We ran ωB97M-V//r²SCAN+rVV10 on the reaction HfCl4 → HfCl3* + Cl* (dissociative adsorption) on bare MgO(100) (1.41 nm² cell) (remark: not checked against measurements) and found that its adsorption energy before reaction (negative if bound) is -2.57 eV.
We ran r²SCAN+rVV10 on the reaction C4H10N* → C4H8 + NH2* at a full inhibitor layer of butylamine (bound by BuNH2 → C4H10N* + ½ H2; 5.9 per nm²) on bare Mo(110) (1.54 nm² cell) and found that its length of the new H-N bond in the product is 1.02 Å.
We ran scalar-relativistic ωB97M-V on the isolated neutral Pd–La diatomic system (lowest potential curve found, separated-atom asymptote set to zero) (remark: not checked against measurements) and found that its interaction energy (1.4 Å apart) is 36.76 eV, its interaction energy (1.5 Å apart) is 21.83 eV, its interaction energy (1.6 Å apart) is 12.31 eV, its interaction energy (1.8 Å apart) is 2.415 eV, its interaction energy (2 Å apart) is -1.302 eV and its interaction energy (2.2 Å apart) is -2.482 eV.
When the gas-phase ion-pair process e⁻ + Mo(CO)3(PF3) → Mo(CO)3⁺ + PF3⁻ + e⁻ is calculated with PBE0-D3(BJ)//ωB97X-D3(BJ) (remark: not checked against measurements), the thermochemical threshold energy at 0 K is 9.78 eV.
We ran DD-PBE0 on HSE06 geometries on a strontium monovacancy neighboring an interstitial hydrogen atom in tetragonal TiSrO3 (0 charge state, S = 1/2, symmetry close to C1) (remark: this charge is never the stable one; some of the distortion may be the host's own) and found that its net spin on all the H atoms is 0.00 electrons, its net spin on all the O atoms is 1.08 electrons, its net spin on all the Sr atoms is -0.01 electrons and its net spin on all the Ti atoms is -0.07 electrons.
We ran DFT-r2SCAN on the coherent twin boundary on (111) in Si in Fd-3m (repeated every 34 Å) (remark: not checked against measurements; a shift away from the gap comes only from the repetition) and found that its theoretical band gap narrowing is -0.012 eV, its valence band edge relative to the perfect crystal's is 0.028 eV and its conduction band edge relative to the perfect crystal's is 0.040 eV.
When the reaction CH3* + H* → CH4(g) (recombinative desorption) at two neighbouring top atoms (Ga-CH3 and Ga-H) on otherwise H-terminated GaN(0001) with one Si atom substituted at the nearest equivalent top-layer site not bonded to the reaction site (θ_H = 0.75 ML, cell area 1.05 nm²) is calculated with HSE06-D3(BJ)//r²SCAN+rVV10 (remark: not checked against measurements; includes a rearrangement after desorption; its electronic state is in doubt), the desorption energy of the gaseous product is -0.15 eV.
We ran rev-vdW-DF2 with spin-orbit coupling on 2L BN (parallel, Ab/Bc) (compressed along the stacking direction at 4 GPa, stacking written bottom first, anions in caps) (remark: not checked against measurements) and found that its valence band maximum relative to the vacuum above (at K) is -5.840 eV, its share of the valence band maximum on layer 1 from the bottom is 100 %, its share of the valence band maximum on layer 2 from the bottom is 0.00 %, its conduction band minimum relative to the vacuum above (at M) is -1.485 eV, its share of the conduction band minimum on layer 1 from the bottom is 31 % and its share of the conduction band minimum on layer 2 from the bottom is 69 %.